rock-salt SiC (Fm-3m), (001) surface, 12.2 Å film | PBE | density of states within about 0.2 eV of the Fermi energy: 0.240 states/eV per atom